Computed values

the reaction Si2Cl6* → SiCl2SiCl3* + Cl* on Si-terminated C49-TiSi2(021) (axes a < c < b) by RPBE//rev-vdW-DF2 -> energy of the transition state relative to the gas-phase reactant 1.29 eV
zinc-blende SiGe, Pd at the Si position (Pd(Si)), ordered alloy, total magnetic moment 0 μB for q = 0 and 1 μB for q = -1 by DFT (r2SCAN) (remark: the same atoms are lower as another defect; the spin is unsure; such values missed their lab check) -> relaxation energy (charge 0, from the geometry of charge -1) 0.15 eV, Huang Rhys factor (charge 0, from the geometry of charge -1) 15, effective phonon energy (charge 0, along the 0/-1 configuration coordinate) 10 meV, relaxation energy (charge -1, from the geometry of charge 0) 0.07 eV, Huang Rhys factor (charge -1, from the geometry of charge 0) 8.2, effective phonon energy (charge -1, along the 0/-1 configuration coordinate) 8 meV
ZrO2 (polar orthorhombic Pca2₁) doped with Gd on 6.25% of the cation sublattice and charge-balanced by vacancies on 1.56% of O sites, in-plane lattice fixed to the polar phase's (001) plane at +1% biaxial strain, most stable orientation of this phase, one Zr30Gd2O63 special quasirandom structure by HSE06 on r²SCAN+rVV10 geometries (remark: not checked against measurements; 4f levels left out) -> theoretical band gap (counting any defect levels) 5.03 eV
gaseous CuC7H12N3, the monomer of Cu2(C7H12N3)2 (C7H12N3 has SMILES C1CN=C2[N-]CCCN2C1), from the crystal with space group P21/c, 2 formula units per primitive cell by rev-vdW-DF2 -> dipole moment 1.62 D, lowest harmonic wavenumber 76 cm-1
nitrogen substituting for oxygen in amorphous InGaZnO4 with a low density of 5.53 g/cm³, fourfold oxygen site, In–O bonds of 2.13, 2.16, 2.22 and 2.34 Å before substitution, ε_F at the CBM, ½N2 and ½O2 as references by HISS (remark: a learned potential made the glass; not checked against measurements, and a related check on crystals missed; a single hole may be bound too weakly; one site in one model) -> formation energy (charge 0) 4.85 eV
Al(CH3CH(CH2)CH3)F2(ads) on RhAl(110) terminated by a mixed Al/Rh layer by rev-vdW-DF2 (remark: this method missed its lab check on binding energies) -> harmonic free energy of adsorption at 10 Pa (200 °C) -0.59 eV, harmonic free energy of adsorption at 10 Pa (300 °C) -0.30 eV, harmonic free energy of adsorption at 10 Pa (400 °C) -0.02 eV
Si dangling bond bonded to three C atoms near the interface between nitrided SiO2 and the polar faces of 4H-SiC, 0.7 Å into the 4H-SiC from interface 1, the Si face, (0001), of 4H-SiC against nitrided SiO2, Fermi level at the VBM of 4H-SiC, against H2 molecules by HISS (remark: one site in one model; not checked against measurements) -> formation energy from the H-passivated site (charge +1) -0.15 eV, formation energy from the H-passivated site (charge 0) 1.66 eV, formation energy from the H-passivated site (charge -1) 4.97 eV
oxidation of the Si-Si bond in the silicon cluster model Si(SiH3)(OH)2-SiH3 by aqueous H2O2/HF, +3 explicit H2O, [preassociated etchant] = 1 M, stepwise oxidation by r²SCAN-D4/SMD//B3LYP-D4 (remark: this method missed its lab check; the change with temperature is unreliable) -> log10 of the Eyring rate per bond in s⁻¹ (80 °C, 1 mol/L of preassociated etchant) 2.3